Q: What does r2SCAN+rVV10 give for RuCp2 adsorbed on fluorinated monoclinic HfO2(001), with 7.6 bridging F per nm² (undissociated, 0.95 molecules/nm²) (remark: one of several forms of this termination; the surface is metastable, as it has a lower form)?
A: The deformation energy of the surface is 0.17 eV, the deformation energy of the adsorbate is 0.05 eV, the interaction energy of the deformed adsorbate and surface is -0.98 eV and the nonlocal dispersion term of the adsorption energy is -0.46 eV.

Q: What does r2SCAN+rVV10 give for Ta(NMe2)5 adsorbed on amorphous SiO2 with 4.1 Si-CH3 per nm² (undissociated, 0.69 molecules/nm²) (remark: one small patch, and a learned potential made the glass)?
A: The deformation energy of the surface is 0.08 eV, the deformation energy of the adsorbate is 0.09 eV, the interaction energy of the deformed adsorbate and surface is -0.84 eV and the nonlocal dispersion term of the adsorption energy is -0.69 eV.

Task: estimate the r2SCAN+rVV10 result for Hf(OMe)4 adsorbed on bare monoclinic WO3(001) (undissociated, 0.92 molecules/nm²) (remark: partly dissociated, with a bond stretched by over 18%).
Answer: deformation energy of the surface 1.99 eV, deformation energy of the adsorbate 2.82 eV, interaction energy of the deformed adsorbate and surface -7.47 eV and nonlocal dispersion term of the adsorption energy -1.02 eV

Task: estimate the r2SCAN+rVV10 result for SiH2Cl2 adsorbed on fluorinated monoclinic ZrO2(-111), with 18.0 F per nm² (coverage 0.75 per nm², intact) (remark: the surface is metastable, as it has a lower form).
Answer: deformation energy of the surface 0.03 eV, deformation energy of the adsorbate 0.01 eV, interaction energy of the deformed adsorbate and surface -0.49 eV, nonlocal dispersion term of the adsorption energy -0.29 eV, zero-point energy change on adsorption 0.02 eV and highest harmonic wavenumber of the adsorbate 2297 cm-1